Calculated properties

CF2/Si0.5Ge0.5(100) with OH bonded to the dimer Si and H bonded to the dimer Ge, alternating from side to side along the row, intact molecule, surface coverage 0.82 nm^-2 by ωB97M-V//r2SCAN+rVV10 (remark: not checked against measurements; one random arrangement of the alloy; at best metastable, as a reacted form is lower in r2SCAN+rVV10) => adsorption energy E_ads (negative = exothermic) 0.22 eV
C2H4/Pt(111), clean surface, intact molecule, surface coverage 0.94 nm^-2 by vdW-DF2 (remark: the same calculation in r2SCAN+rVV10 missed its lab check) => adsorption energy E_ads (negative = exothermic) -0.82 eV
MoO2Cl2 on the 0.5 ML threefold-O (2×1) precovered Mo(110) surface, intact molecule, surface coverage 0.89 nm^-2 by r2SCAN+rVV10 (remark: not checked against measurements; partly dissociated, with a bond stretched by over 18%) => adsorption energy E_ads (negative = exothermic) -2.54 eV
RuO4 adsorbed on Al-terminated RuAl(100) precovered with 14.9 Al per nm², 1.07 nm² cell by rev-vdW-DF2 (remark: this method missed its lab check on clean surfaces; the surface itself rearranges; an adsorbed state may be short-lived; it may split as it lands; the layer is metastable) => E_ads (negative if bound) -9.84 eV, ΔΔE_ads vs. clean surface (positive = weaker binding) -1.96 eV
Ti(OiPr)4 adsorbed on a free monolayer of MoS2, intact molecule, surface coverage 0.72 nm^-2 by r2SCAN+rVV10 (remark: not checked against measurements) => adsorption energy E_ads (negative = exothermic) -0.99 eV
SiH2(NHtBu)2 adsorbed on hydroxylated anatase TiO2(001), with 4.7 terminal OH per nm², intact molecule, surface coverage 0.39 nm^-2 by HSE06-D3//r2SCAN+rVV10 (remark: not checked against measurements; the real surface's reconstruction is left out; at best metastable, as a reacted form is lower in r2SCAN+rVV10) => adsorption energy E_ads (negative = exothermic) -1.32 eV
adsorbed O3 on a bare β-Ga2O3 (010) surface, intact molecule, surface coverage 0.73 nm^-2 by rev-vdW-DF2//r2SCAN+rVV10 (remark: its spin isn't that in which it was relaxed; the program warned about an electronic state; the gap nearly closes, so it's sensitive to the cell and method; the surface is metastable, as it has a lower form) => adsorption energy E_ads (negative = exothermic) -1.69 eV
Zr(NMe2)4 adsorbed on amorphous HfO2 with 6.7 OH per nm², coverage 0.84 per nm², intact by ωB97M-V//r2SCAN+rVV10 (remark: not checked against measurements; one small patch, and a learned potential made the glass; at best metastable, as a reacted form is lower in r2SCAN+rVV10; a bond of the surface opens) => adsorption energy E_ads (negative = exothermic) -2.25 eV
SF6/amorphous SiO2 adsorption system, dried surface with strained, exposed silicon and 1.4 free OH per nm², intact molecule, surface coverage 0.69 nm^-2 by RPBE-D3//r2SCAN+rVV10 (remark: the same calculation in r2SCAN+rVV10 missed its lab check; one small patch, and a learned potential made the glass; the surface is metastable, as it has a lower form) => adsorption energy E_ads (negative = exothermic) -0.27 eV
CF2/fluorinated w-ZnO(10-10) (11.9 F nm⁻²), intact molecule, surface coverage 0.75 nm^-2 by rev-vdW-DF2//r2SCAN+rVV10 (remark: not checked against measurements; the surface is metastable, as it has a lower form; at best metastable, as a reacted form is lower in r2SCAN+rVV10; a bond of the surface opens) => adsorption energy E_ads (negative = exothermic) -1.63 eV
CO* on AlCl-precovered Rh(111), 9.9 AlCl nm⁻², A = 1.01 nm² by optB88-vdW//rev-vdW-DF2 (remark: the same calculation in rev-vdW-DF2 missed its lab check on clean surfaces; the layer rearranges into a higher form than its reference, and a lower one may exist; an adsorbed state may be short-lived) => E_ads (negative if bound) -0.27 eV, ΔΔE_ads vs. clean surface (positive = weaker binding) 1.73 eV
Ru(EtCp)2 adsorbed on bare bixbyite Y2O3(111), intact molecule, surface coverage 0.52 nm^-2 by HSE06-D3//r2SCAN+rVV10 (remark: not checked against measurements) => adsorption energy E_ads (negative = exothermic) -1.61 eV
Cr(CO)6(ads) on TiN(111) with NH termination, one NH on every next nitrogen lattice site, intact molecule, surface coverage 1.08 nm^-2 by vdW-DF2 (remark: not checked against measurements; an idealized termination) => adsorption energy E_ads (negative = exothermic) -0.39 eV
H2O adsorbate on Si(111) with a complete Si–H termination layer, intact molecule, surface coverage 0.87 nm^-2 by RPBE-D3//r2SCAN+rVV10 (remark: not checked against measurements) => adsorption energy E_ads (negative = exothermic) -0.10 eV
AlMe2Cl on clean Ir(111), intact molecule, surface coverage 0.98 nm^-2 by rev-vdW-DF2 (remark: the same calculation in r2SCAN+rVV10 missed its lab check; partly dissociated, with a bond stretched by over 18%; counts from the monomer, though the vapour can be largely dimers) => adsorption energy E_ads (negative = exothermic) -2.06 eV
VCp2 adsorbed on hydroxylated α-Al2O3(0001), with 15.3 bridging OH per nm², intact molecule, surface coverage 0.73 nm^-2 by RPBE-D3//r2SCAN+rVV10 (remark: not checked against measurements) => adsorption energy E_ads (negative = exothermic) -0.84 eV
NF3 on β-Si3N4(0001) (6.0 F/nm², 6.0 NH/nm²), intact molecule, surface coverage 0.67 nm^-2 by HSE06-D3//r2SCAN+rVV10 (remark: not checked against measurements) => adsorption energy E_ads (negative = exothermic) -0.17 eV
pyridine adsorbed on fluorinated monoclinic ZrO2(-111), with 18.0 F per nm², intact molecule, surface coverage 0.75 nm^-2 by r2SCAN+rVV10 (remark: not checked against measurements; the surface is metastable, as it has a lower form; a bond of the surface opens) => adsorption energy E_ads (negative = exothermic) -1.39 eV
vtms adsorbed on Cu(111), vtms: vinyltrimethylsilane, SiC5H12 by RPBE//rev-vdW-DF2 (remark: the same calculation in rev-vdW-DF2 missed its lab check) => E_ads (negative if bound) 0.61 eV, formation energy referenced to gas-phase CH4, SiH4 and H2 4.30 eV
SiI2 adsorbed on Si-terminated ZrSi2(021) (axes c < a < b) by r2SCAN+rVV10//rev-vdW-DF2 (remark: the same calculation in rev-vdW-DF2 missed its lab check) => E_ads (negative if bound) -2.81 eV, formation energy referenced to gas-phase HI, SiH4 and H2 -2.63 eV
Si(nPr)Cl3 adsorbed on amorphous Si2N2O with 1.7 NH2, 3.4 OH and 3.4 NH per nm², intact molecule, surface coverage 0.85 nm^-2 by ωB97M-V//r2SCAN+rVV10 (remark: not checked against measurements; one small patch, and a learned potential made the glass; the surface is metastable, as it has a lower form) => adsorption energy E_ads (negative = exothermic) -0.70 eV
NO on a (2×2)-O overlayer at hcp hollows on Ru(0001), θ_O = 1/4 ML, intact molecule, surface coverage 0.99 nm^-2 by vdW-DF2 (remark: not checked against measurements) => adsorption energy E_ads (negative = exothermic) -2.23 eV
CH3F adsorbed on Si-terminated MnP-type RhSi(011) (axes b < a < c) by RPBE//rev-vdW-DF2 (remark: the same calculation in rev-vdW-DF2 missed its lab check) => E_ads (negative if bound) 0.09 eV, formation energy referenced to gas-phase CH4, HF and H2 1.30 eV
InMe3 adsorbed on bare β-Mo2N(001), intact molecule, surface coverage 0.69 nm^-2 by r2SCAN+rVV10 (remark: this method missed its lab check; the surface is metastable, as it has a lower form; at best metastable, as a reacted form is lower in r2SCAN+rVV10) => adsorption energy E_ads (negative = exothermic) -2.51 eV